Q: What does r2SCAN, against HSE06's band edges give for a Bi dopant on a Ge site in chalcopyrite ZnGeP2?
A: The donor ionisation energy (E_C − E_D) is 0.95 eV, the acceptor ionization energy ΔE_A from the valence band edge is 1.49 eV, the distance of the deepest charge transition level from the closer band edge is 0.94 eV, the defect-related photoluminescence (PL) peak energy is 0.77 eV and the defect capture barrier E_b (classical) is 0.86 eV.